DFT results

ordered PbS0.5Se0.5 (100) (P4/nmm), 8.6 Å thick
functional: r2SCAN
ionization potential: 4.66 eV

Bi3SbS4Br4 (Pm)
functional: PBE+D4
remark: doubtful: it includes the strain energy of another functional's geometry
energy of formation: -0.73 eV per atom

In2BAs3 (11-20) (P3m1), 8.1 Å thick
functional: PBE
mean distance to the nearest neighbour: 2.354 Å
distance between the film's outermost nuclei: 7.212 Å
shortest distance between two atoms: 2.043 Å

W2Se3Te (P21/m), sheet, 1 layer
functional: LDA
remark: doubtful
ionization potential: 5.16 eV

TiW intermetallic (Cmmm), neutral tungsten-site vacancy (VW), 32-atom host supercell, W-rich regime
functional: PET-MAD-S 1.6 (machine-learned potential)
defect formation energy: 3.55 eV

α-CdSO4 (Pmn21), (100) surface, 6.5 Å film
functional: PBE
computed band gap: 3.00 eV

R8 elemental silicon (11-20) (R-3), hydrogen-terminated film, 16.5 Å thick
functional: PBE
ionization potential: 4.38 eV

lithium iron cobalt oxide (Li2FeCoO4) (C2/m), (010)-oriented surface, 5.6 Å thick
functional: PBEsol
ionization potential: 4.66 eV